[ωB97M-V//ωB97X-D3(BJ)] gaseous Mg(iPr)2, name: diisopropylmagnesium: change in cation energy upon geometry optimization from the neutral structure = -0.43 eV
[ωB97M-V//ωB97X-D3(BJ)] gaseous W(CO)4(NCMe), name: (acetonitrile)tetracarbonyltungsten: change in cation energy upon geometry optimization from the neutral structure = -0.77 eV, anion relaxation energy (E_relaxed − E_neutral geometry) = -0.52 eV